Calculated properties

crystal; space group; system; method; remark; result
AlBAs2; R3m; at 20 GPa; r2SCAN+D3(BJ); -; mean atomic volume 15.4 Å³/atom
TiCsO6Br; P312, #149; -; LDA; -; "isotropic shear modulus μ (Hill approximation) 24.57 GPa; polycrystalline Young's modulus (Hill) 65.32 GPa; elastic modulus C11 145.6 GPa; elastic modulus C12 88.92 GPa; elastic modulus C13 25.73 GPa"
AuAgK6O2; P-6m2, #187; -; SevenNet-0 (machine-learned potential); -; "elastic modulus C11 12.19 GPa; elastic modulus C12 4.05 GPa; elastic modulus C13 1.99 GPa; elastic modulus C33 34.23 GPa; elastic modulus C44 -0.08 GPa"
hexagonal Y2O2S; P-3m1; -; r2SCAN; -; lowest zone-centre optic mode frequency (negative when imaginary) 141.2 cm^-1
TiLi2Se3; Imm2, #44; -; r2SCAN; doubtful; directionally averaged hole effective mass (harmonic mean) 1.493 mₑ
Ge2Si5C; Cmm2, #35; -; PET-OMat-S (machine-learned potential); -; mean atomic volume 18.3 Å³/atom
Ru2LaGeP; I4mm, #107; -; SevenNet-0 (machine-learned potential); -; lowest zone-centre optic mode frequency (negative when imaginary) 61.75 cm^-1
MgOF; C2/m; -; r2SCAN; without LO-TO splitting; maximum zone-center phonon frequency (no LO-TO splitting) 996 cm^-1
CdLuPO; R-3m, #166; -; TASK; -; calculated energy band gap 1.56 eV
carbon (C); Fd-3m, #227; +3% biaxial strain in (110), no Poisson relaxation; r2SCAN; -; "strain-induced change in total energy 37.81 meV per atom; mean in-plane stress (negative in compression) 33.55 GPa"
Sc2MgZn; P4/mmm; on the lattice of Sc2AgZn; HSEsol; -; "average DOS within approximately ±0.2 eV of the Fermi level 0.733 states/eV per atom; average Fermi velocity 3.457 10⁵ m/s"
Pd2PtSc; P4/mmm, #123; -; PET-OMat-S (machine-learned potential); -; "isotropic shear modulus μ (Hill approximation) 61.64 GPa; polycrystalline Young's modulus (Hill) 163.6 GPa; elastic modulus C11 206.8 GPa; elastic modulus C12 142.4 GPa; elastic modulus C13 129.5 GPa; elastic modulus C33 203.8 GPa"
Al3B2As5; Imm2, #44; biaxial ε∥ = +1.5%, (100) plane; PBEsol; -; mean atomic volume 19.2 Å³/atom
ZnGaZr4C2; P-6m2, #187; -; HSE06; -; lowest zone-centre optic mode frequency (negative when imaginary) 55.02 cm^-1
Ag3Mo; Pmmm, #47; -; PBEsol; -; lowest zone-centre optic mode frequency (negative when imaginary) 63.91 cm^-1
Cd3Zn4Se7; R3; -; r2SCAN; -; effective mass of electrons 0.11 mₑ